Computed values

Task: estimate the hybrid DFT (HSE06) result for a (1 1 0) slab of tetragonal Au5 Cu1 (space group P4/mmm) (t_film = 8.1 Å) (remark: doubtful: it includes the strain energy of another functional's geometry).
Answer: surface energy 1.01 J/m2

Task: estimate the DFT (r2SCAN) result for Ga_Pb (next to 2 Se and 4 Te) in orthorhombic Cd1 Pb3 Se1 Te3 (space group Amm2) (sublattice concentration 1/12).
Answer: theoretical gap between filled and empty levels 0.000 eV

Task: estimate the DFT (r2SCAN) result for a (1 1 0) slab of cubic Ag1 Cu1 Sn1 (space group F-43m) (t_film = 4.3 Å).
Answer: mean distance to the nearest neighbour 2.586 Å, distance between the film's outermost nuclei 2.117 Å and shortest distance between two atoms 2.576 Å

Task: estimate the DFT (r2SCAN) result for neutral In_P (next to 1 Al, 2 Ga and 1 In) in monoclinic Al1 Ga1 In2 P4 (space group Pc) (cell size N_atoms = 32).
Answer: mean outward shift of the defect site's first shell of neighbours 0.205 Å and largest shift of a host atom 0.292 Å

Task: estimate the DFT (r2SCAN) result for orthorhombic In2 N4 S1 Se1 Ti8 (space group Imm2).
Answer: formation energy -1.43 eV/atom

Task: estimate the DFT (r2SCAN) result for In4Ag7AuBi2Sb2 (space group Cm).
Answer: density 9.481 g/cm³, mean distance to the nearest neighbour 2.886 Å, lattice constant a 10.74 Å, lattice constant b 3.811 Å, lattice constant c 17.74 Å and β of the conventional cell 90.02 °

Q: What does r2SCAN+SOC give for neutral V_Ca (13-fold site) in tetragonal Ag1 Au1 Ca6 (space group I4/mmm) (cell size N_atoms = 32)?
A: The density of states within about 0.4 eV of the Fermi level is 0.841 states/eV per atom.

Q: What does PET-OMat-S (machine-learned potential) give for tetragonal Ag1 Ru1 Sc1 Y1 (space group P4mm)?
A: The volume is 20.3 Å³/atom.

Task: estimate the hybrid DFT (HSE06) result for the (010) surface of Y2IrSi (space group Amm2) (6.2 Å film) (remark: doubtful: it includes the strain energy of another functional's geometry).
Answer: surface energy 1.38 J/m2

Q: What does MACE-MPA-0 (machine-learned potential) give for neutral Al_Zn in rhombohedral Al1 Ba1 Zn2 (space group R-3m) (pure-element reservoirs, 32-atom supercell)?
A: The formation energy is 0.11 eV.

Task: estimate the HSE03 result for a (0 1 0) slab of triclinic Cu1 La8 Sn2 (space group P-1) (t_film = 6.4 Å).
Answer: density of states within about 0.2 eV of the Fermi level 0.643 states/eV per atom

Task: estimate the DFT (LDA) result for a 2D slab of rhombohedral Ca2 Cl2 S1 (space group R-3m) (layer count 2).
Answer: electron affinity 3.81 eV

Task: estimate the hybrid DFT (HSE06) result for a (10-10) slab of hexagonal Ga1 Ir1 Zn1 (space group P-62m) (t_film = 8.2 Å).
Answer: theoretical band gap 0.00 eV

Task: estimate the EAM (force field) result for orthorhombic Co6 Ni1 Pd1 (space group Pmm2).
Answer: volume 11.6 Å³/atom

Q: What does AM05 give for orthorhombic Ag6 Sb1 Sn1 (space group Pmm2) (remark: doubtful: it includes the strain energy of another functional's geometry)?
A: The energy of mixing from Ag3Sn and Ag3Sb in the Pmmn structure is -0.412 meV/atom.

Task: estimate the r2SCAN+rVV10 result for Sc_Ba (site 1 of 3) in hexagonal perovskite Ba5Ta4O15 (sublattice concentration 1/5) (remark: doubtful: it includes the strain energy of another functional's geometry).
Answer: substitution energy 2.40 eV

Task: estimate the rev-vdW-DF2 result for Sc substituting for Al (6-fold site) in δ-Al3Ni2 (space group P-3m1) (1 in 18).
Answer: density of states within about 0.4 eV of the Fermi level 0.308 states/eV per atom

Task: estimate the rev-vdW-DF2 result for In_Ti in ε-Ti2N (sublattice concentration 1/16) (remark: doubtful: it includes the strain energy of another functional's geometry).
Answer: substitution energy 3.86 eV

Q: What does mTASK give for HfZr3N4O2 (space group Amm2) (remark: doubtful)?
A: The hole mass (harmonic mean over directions) is 0.858 m_e.

Q: What does OFR2 give for neutral Cr_i in cubic Cr1 Fr1 N2 (space group Fd-3m) (cell size N_atoms = 32)?
A: The density of states within about 0.4 eV of the Fermi level is 0.433 states/eV per atom, the spin polarisation near the Fermi level is -1.87 %, the net spin moment of the cell is 2.925 μB and the largest spin moment on one atom is 3.109 μB.

Task: estimate the DFT (r2SCAN) result for a (1 0 0) slab of tetragonal ordered Hf2Ge0.5Si0.5 (space group I422) (t_film = 13.1 Å).
Answer: density of states within about 0.2 eV of the Fermi level 0.559 states/eV per atom

Task: estimate the hybrid DFT (HSE06) result for a (100)-oriented film of Bi1 Br1 Mg1 S2 (thickness t ≈ 13 Å (ordered-cell indices), Sb substitution at the outermost Bi sites).
Answer: ionization energy 6.20 eV

Q: What does hybrid DFT (HSE06) give for a (11-20) slab of trigonal Cu2 Ni7 (space group P-31m) (t_film = 6.4 Å) (remark: doubtful: the cells may be in different spin or electronic states, so their differences needn't come from the stated change)?
A: The work function is 4.25 eV.

Q: What does DFT (LDA) give for a 2D slab of trigonal ordered InTe0.5Se0.5 (space group P-3m1) (1L)?
A: The mean electron effective mass is 0.16 m_e.